DFT results

Within PBE, a (100) slab of IrO₄Pt (Cmmm) (6.4 Å thick) is found to have a work function of 6.82 eV.

Within optB88-vdW, a (001) slab of CoGeNiSi (P2₁/m) (5.9 Å thick) is found to have a work function of 4.43 eV.

Within r2SCAN, the (110) surface of CeS (Fm-3m) (22.1 Å film) is found to have a work function of 2.36 eV. In experiments on CeS (phase not stated), the work function is 3.95 eV (1700 K, thermionic emission).

A (101) slab of As₂Fe₂Rb (I4/mmm) (7.2 Å thick) was studied in PBE, where its work function equals 3.72 eV.